DFT results

- monoclinic hafnium oxide (P2$_{1}$/c), Cr replacing Hf (Cr$_\text{Hf}$), spin state with total moment 3 μB for defect charge -1 and 4 μB for defect charge -2: DD-r²SCAN (remark: one vibration describes it poorly; the host also self-traps holes; such values missed their lab check) emission bandwidth at 0 K for hole capture by a center of charge -2 0.48 eV